First-principles data

At the r2SCAN+rVV10 level, initially bare Ru(10-10), after adsorbing 17.4 Br per nm² (0.92 nm² cell) (remark: a lower structure may exist; a rebuilt layer, which a real surface needn't reach; from a provisional projection; its electronic state is in doubt; r2SCAN+rVV10's magnetism here may be an artefact) shows a mean Br-Ru ICOHP (added Br bonded to 1 Ru) of -3.29 eV and a mean Br-Ru bond order ICOBI (added Br bonded to 1 Ru) of 0.76.